We ran HLE17 on a (110) film of Al2SbBi (about 9 Å thick) and found that its calculated band-gap energy is 1.18 eV. When double perovskite LiLa2NbO6 (010) (11.5 Å film) is calculated with DFT-HSE06, the calculated band-gap energy is 4.83 eV.